Computed values

| compound | space group | theory | result |
|---|---|---|---|
| NbNi4Pd | F-43m | r2SCAN | elastic modulus c11 371 GPa; elastic modulus c12 163 GPa; elastic modulus c44 122 GPa |
| Cu2Pt7Y3 | R-3m | r2SCAN | elastic modulus c11 283 GPa; elastic modulus c12 142 GPa; elastic modulus c13 114 GPa; elastic modulus c33 281 GPa; elastic modulus c44 41.1 GPa; elastic modulus c14 15.1 GPa |